## NaCuGa$_2$O$_4$ (P$\bar{6}$m2, no. 187)
r2SCAN meta-GGA results
D$_{calc}$: 5.216 g/cc
nearest-neighbor distance averaged over all atoms: 1.954 Å
unit cell dimension a: 2.990 Å
lattice parameter c: 11.92 Å
mean distance d$_{avg}$ of the 2 nearest atoms from the Na site: 2.089 Å